{"formula": "tetragonal Ge13 Si1", "sg": "I-4m2", "xc": "PET-OMat-S (machine-learned potential)", "incompressibility [GPa]": 58}
{"formula": "hexagonal As1 C2 Nb3", "sg": "P63/mmc", "xc": "DFT (PBEsol)", "electrical resistivity at 300 K [uOhm cm]": 55.8}
{"formula": "BaCaBeSb2", "sg": "Cmc21", "xc": "DFT (r2SCAN)", "directionally averaged hole effective mass (harmonic mean) [mₑ]": 0.313}
{"formula": "tetragonal Co1 Cu1 In2", "sg": "P4/mmm", "xc": "optPBE-vdW", "remark": "not the ground state", "N(E) within ~0.2 eV of E_F [states/eV per atom]": 0.406, "⟨v_F⟩ [10⁵ m/s]": 5.711, "electron spin polarization in an energy window around E_F [%]": -14.64, "highest spin moment of any atom [Bohr magnetons]": 0.745}